Computed values

| compound | space group | system | functional | calculated VBM–CBM gap [eV] | observed |
|---|---|---|---|---|---|
| Ba4GeO | I4mm | - | r2SCAN | 0.00 | - |
| Al₁₇P₁₈H₃ | R3m | - | DD-r2SCANH | 2.96 | - |
| Bi₉AuNb₄W₄O₃₆ | Pm | - | HSE06 | 2.54 | - |
| TlSr₂NbO₆ | P2₁/c | - | r2SCAN | 2.59 | - |
| Y₂₃Ir₂₀ | P1̄ | - | r2SCAN | 0.00 | - |
| CaMg15Ge16AsN31 | P1 | no spin | r2SCAN | 2.43 | - |
| MgMoS₄ | C2/m | - | HSE06 | 1.59 | - |
| α-SrSiO3 | C2/c | - | HSE06 | 6.42 | - |
| CdVO3 | P21/c | - | r2SCAN+U | 0.75 | - |
| NaLi₁₇Cu₉Sn₉ | P3m1 | - | r2SCAN+rVV10 | 0.00 | - |
| CaSnSe2 | I41/amd | - | r2SCAN+rVV10 | 0.75 | - |
| Mg₃BeB₁₆ | Pm | - | HSE06 | 0.38 | - |
| cuprite (Cu₂O) | - | - | HSE06 with spin-orbit coupling | 1.92 | band gap = 2.17 eV (cuprite) |
| Zn₄Ta₂O₉ | P3̄c1 | - | HSE06 | 4.78 | - |
| La₃In₂Al₃O₁₂ | Ia3̄d | - | HSE06 | 5.25 | - |
| Cu2S3 | C2 | - | HSE06 | 0.93 | - |
| Ba₅Bi₂O₉Cl₂ | P6₃/mmc | - | HSE06 | 3.71 | - |
| ScWN₃ | R3c | - | HSE06 | 2.50 | - |
| LiSn4S8 | F-43m | - | r2SCAN | 0.00 | - |
| Mg₁₀Al₃O₄(NH)₂(CN₂)₈F | R3m | - | HSE06 | 1.70 | - |
| LiCaPtIn | Cmc21 | - | r2SCAN | 0.00 | - |
| Ba4Zr3O9(TeO3) | R3m | - | r2SCANh | 3.38 | - |
| B₁₅PN₁₆ | R3m | - | HSE06+D3 | 3.94 | - |
| ordered Mg₀.₈Zn₀.₂O | I4/m | - | HSE06 | 5.27 | - |